Simulation summary

## Sr₂PdGe₂ (C2/m, monoclinic), (010) facet, film thickness 6.6 Å
DFT-r2SCAN results
work function: 3.28 eV

## LiSbS2 (R-3), neutral Cu interstitial, 48-atom cell, from the pure elements
DFT-PBEsol results
formation energy: 0.17 eV

## CdCl2-type CoCl₂ (R-3m, rhombohedral), two-dimensional crystal, 1L nanosheet
r²SCAN+rVV10 results
ionization potential: 6.90 eV

## ordered GaP₀.₇₅Sb₀.₂₅ (P3m1, trigonal)
PBE0 results
computed widest gap near the Fermi level: 0.848 eV
computed gap between filled and empty levels: 0.848 eV